Computed values

crystal, symmetry, theory, result
Ca2Pd4InSn3, P-4m2, DFT-r2SCAN, resistivity times mean free path along worst axis 22.7 ×10⁻¹⁶ Ω m²
La₂Pt₃CuAs₄, #115, DFT-r2SCAN, resistivity times mean free path along worst axis 53.7 ×10⁻¹⁶ Ω m²
Ti₂PdPtCu₂Ga₂, #115, DFT-r2SCAN, resistivity times mean free path along worst axis 25.8 ×10⁻¹⁶ Ω m²
Ca₂Co₅Ge₄, #69, DFT-r2SCAN, resistivity times mean free path along worst axis 90.7 ×10⁻¹⁶ Ω m²
SrPd₉Ge₃, #12, DFT-r2SCAN, resistivity times mean free path along worst axis 22.8 ×10⁻¹⁶ Ω m²
Sc₂CoAg, #123, DFT-r2SCAN, resistivity times mean free path along worst axis 20.3 ×10⁻¹⁶ Ω m²
Mg5Pd4In, P4/mmm, DFT-r2SCAN, resistivity times mean free path along worst axis 13.4 ×10⁻¹⁶ Ω m²
Zr₂MnFe, #123, DFT-r2SCAN, resistivity times mean free path along worst axis 7.85 ×10⁻¹⁶ Ω m²; spin polarisation of current 19 %
Hf₄InC₃, #194, DFT-r2SCAN, resistivity times mean free path along worst axis 85.4 ×10⁻¹⁶ Ω m²
CaAgZn, #12, DFT-r2SCAN, resistivity times mean free path along worst axis 17.1 ×10⁻¹⁶ Ω m²
Sr₃Ag₃Al₈, #71, DFT-r2SCAN, resistivity times mean free path along worst axis 25.6 ×10⁻¹⁶ Ω m²
La5Sb2AsN, P4/mmm, r2SCAN+rVV10, resistivity times mean free path along worst axis 66.8 ×10⁻¹⁶ Ω m²
ScZr₂Te₄, #12, r2SCAN+rVV10, resistivity times mean free path along worst axis 77.5 ×10⁻¹⁶ Ω m²
Ti5Mn4Pd, P4/mmm, DFT-r2SCAN, resistivity times mean free path along worst axis 72.3 ×10⁻¹⁶ Ω m²
Ba₄Au₃Al, #25, DFT-r2SCAN, resistivity times mean free path along worst axis 84.2 ×10⁻¹⁶ Ω m²
Hf₄NiSi, #124, DFT-r2SCAN, resistivity times mean free path along worst axis 28.1 ×10⁻¹⁶ Ω m²; spin polarisation of current 5 %
YZrPt₆, #123, DFT-r2SCAN, resistivity times mean free path along worst axis 20.7 ×10⁻¹⁶ Ω m²
Rh2IrAl, I4/mmm, DFT-r2SCAN, resistivity times mean free path along worst axis 19.1 ×10⁻¹⁶ Ω m²
Zr₄C₃Sb, #194, DFT-r2SCAN, resistivity times mean free path along worst axis 39.1 ×10⁻¹⁶ Ω m²
Mg₂ZnIn, #123, DFT-r2SCAN, resistivity times mean free path along worst axis 8.51 ×10⁻¹⁶ Ω m²
CaCu₂Au₁₀, #69, DFT-r2SCAN, resistivity times mean free path along worst axis 16.7 ×10⁻¹⁶ Ω m²
La₂Au₄Zn₃Al, #115, DFT-r2SCAN, resistivity times mean free path along worst axis 27.4 ×10⁻¹⁶ Ω m²
Ca₂ScAg₂, #127, DFT-r2SCAN, resistivity times mean free path along worst axis 35.9 ×10⁻¹⁶ Ω m²
Sr₄MgRh, #15, DFT-r2SCAN, resistivity times mean free path along worst axis 36.9 ×10⁻¹⁶ Ω m²
Li₆CeU₂N₆, #147, DFT-r2SCAN, resistivity times mean free path along worst axis 253 ×10⁻¹⁶ Ω m²; spin polarisation of current 100 %
PaU₄O₁₀, #87, r2SCAN+U, resistivity times mean free path along worst axis 192 ×10⁻¹⁶ Ω m²; spin polarisation of current 100 %
TaVSn, #107, DFT-r2SCAN, resistivity times mean free path along worst axis 19.9 ×10⁻¹⁶ Ω m²
Y3CuAl5, P-62m, DFT-r2SCAN, resistivity times mean free path along worst axis 25.0 ×10⁻¹⁶ Ω m²
LaNiAs₂, #119, DFT-r2SCAN, resistivity times mean free path along worst axis 18.0 ×10⁻¹⁶ Ω m²
ZrAuAl₂, #63, DFT-r2SCAN, resistivity times mean free path along worst axis 20.4 ×10⁻¹⁶ Ω m²
TaMoIr6, P-6m2, DFT-r2SCAN, resistivity times mean free path along worst axis 13.0 ×10⁻¹⁶ Ω m²
Y4PdAg2Al, R-3m, DFT-r2SCAN, resistivity times mean free path along worst axis 18.3 ×10⁻¹⁶ Ω m²